pair of bare Mo(110) and, as its reference, amorphous InGaZnO4 with 6.9 OH/nm², initial uptake of bis(ethylbenzene)molybdenum with no inhibitor, gas-phase precursor at a pressure of 10 Pa
functional: transition-state theory on optB88-vdW//r2SCAN+rVV10 (no better than guessing on published processes)
remark: r2SCAN+rVV10 missed its lab check on sticking probabilities; first steps on ideal surfaces, not a film's selectivity; one patch of a glass that a learned potential made; the slab has a lower form; this approach missed its lab check on selectivity; uptake on InGaZnO4 may be too low; uptake on Mo(110) may be too high
log10[uptake rate on Mo(110) / uptake rate on InGaZnO4] at 350 °C: 4.6